DFT results

SrAg2O4 (I4_1/a, no. 88) / r2SCAN / n(Ag 4d) per atom summed over filled states 9.0 / silver 4d band centre (filled states only, valence band top at zero) -4.01 eV / n(O 2p) per atom summed over filled states 5.0 / oxygen 2p band centre (filled states only, valence band top at zero) -2.03 eV
Rb3AcNb2O8 (P-3m1) / r2SCAN / n(Rb 4p) per atom summed over filled states 5.9 / rubidium 4p band centre (filled states only, valence band top at zero) -8.93 eV / n(Ac 6d) per atom summed over filled states 1.1 / actinium 6d band centre (filled states only, valence band top at zero) -2.06 eV / n(Ac 5f) per atom summed over filled states 0.5 / actinium 5f band centre (filled states only, valence band top at zero) -1.41 eV
TlEu(CO3)2 (C2/c, no. 15) / r2SCAN / n(Tl 6s) per atom summed over filled states 1.9 / thallium 6s band centre (filled states only, valence band top at zero) -2.49 eV / n(Tl 6p) per atom summed over filled states 0.4 / thallium 6p band centre (filled states only, valence band top at zero) -3.39 eV / n(Eu 5d) per atom summed over filled states 1.1 / europium 5d band centre (filled states only, valence band top at zero) -4.40 eV
Tl4Y3BiSe8 (R-3m, no. 166) / r2SCAN+rVV10 / n(Tl 6s) per atom summed over filled states 1.9 / thallium 6s band centre (filled states only, valence band top at zero) -4.93 eV / n(Tl 6p) per atom summed over filled states 0.9 / n(Y 4d) per atom summed over filled states 1.8 / n(Bi 6s) per atom summed over filled states 2.0 / bismuth 6s band centre (filled states only, valence band top at zero) -10.70 eV
Ag2MgSbSe4 (I-4) / r2SCAN+rVV10 / n(Ag 4d) per atom summed over filled states 9.8 / centroid of the occupied Ag 4d PDOS (E_F = 0) -3.85 eV / n(Sb 5s) per atom summed over filled states 1.8 / centroid of the occupied Sb 5s PDOS (E_F = 0) -9.78 eV / n(Sb 5p) per atom summed over filled states 2.5 / n(Se 4p) per atom summed over filled states 4.8
Tl2BaIrO6 (Pmn21) / r2SCAN / n(Ir 5d) per atom summed over filled states 6.3 / centroid of the occupied Ir 5d PDOS (E_F = 0) -4.10 eV / n(O 2p) per atom summed over filled states 4.9 / centroid of the occupied O 2p PDOS (E_F = 0) -3.61 eV
Ba2Pd4GaSn3 (P-4m2) / r2SCAN / n(Ba 5p) per atom summed over filled states 6.0 / centroid of the occupied Ba 5p PDOS (E_F = 0) -13.44 eV / n(Pd 4d) per atom summed over filled states 9.4 / centroid of the occupied Pd 4d PDOS (E_F = 0) -3.13 eV / n(Ga 4s) per atom summed over filled states 1.4 / centroid of the occupied Ga 4s PDOS (E_F = 0) -5.91 eV
Rb2NiMnS4 (Fddd, no. 70) / r2SCAN+rVV10 / n(S 3p) per atom summed over filled states 4.8 / centroid of the occupied S 3p PDOS (E_F = 0) -2.91 eV